Computed values

crystal & case & theory & remark & result \\
\hline
near-interface V_P-F defect in a pseudomorphic In$_{0.5}$Ga$_{0.5}$As/InP(001) heterostructure & 2.3 Å into the InP from interface 1 & HSE06 hybrid DFT & one site in one model; one charge is only metastable; this method missed its lab check & ε(+2/+1) − E$_{VBM}$, In$_{0.5}$Ga$_{0.5}$As 0.57 eV \\
V_As near the Al$_{2}$O$_{3}$/As-terminated In$_{0.5}$Ga$_{0.5}$As(001) interface & 3.8 Å into the In0.5Ga0.5As from interface 1, the upper As-terminated (001) face of In0.5Ga0.5As against Al2O3, at a site bonded to 2 Ga + 2 In & HSE06 hybrid DFT & one site in one model; a metastable level; this method missed its lab check & ε(+3/+2) − E$_{VBM}$, In$_{0.5}$Ga$_{0.5}$As 0.14 eV; E$_{CBM}$(In$_{0.5}$Ga$_{0.5}$As) − ε(+3/+2) 0.38 eV; (+3/+2) charge transition level above the VBM of amorphous Al$_{2}$O$_{3}$ 4.20 eV; depth of the (+3/+2) defect level below the conduction band edge of amorphous Al$_{2}$O$_{3}$ 1.24 eV \\